DFT results

Sc3AlN4 (Imm2) by PET-OMAD-S (machine-learned potential) (remark: doubtful: the cell and its end members may not have kept one structure) → formation energy referenced to the P63mc phases of AlN and ScN 95.97 meV per atom